First-principles data

We ran PBEsol ΔSCF on r²SCAN+rVV10 geometries on a C atom (in C8H10O2Ru; bonded to O and Ru; one of 2 alike) of the adsorbed product of the step Ru(dmbd)(CO)3 → Ru(dmbd)(CO)2* + CO* (dmbd = 2,3-dimethylbutadiene) on clean Al(111) surface (coverage = 0.91/nm2) (remark: its lab check passed, but had no case like this; the product may have lower forms) and found that its binding energy of the C 1s photoemission line (zero at the Fermi level, calibrated using one measured line) is 286.64 eV.